Simulation summary

Crystal & Space group & System & Functional & Remark & Mean size of an atom's magnetic moment [μB] & Largest size of an atom's magnetic moment [μB] \\
\hline
cobalt monoaluminide (CoAl) & No. 221 & randomly distributed substitutional Al on Co sites, starting from ferromagnetic order, with defects on 24% of cobalt positions, or 11.8 out of 100 sites in the crystal & r2SCAN on PBEsol geometries & this functional tends to overestimate metals' moments & 0.25 & 0.92 \\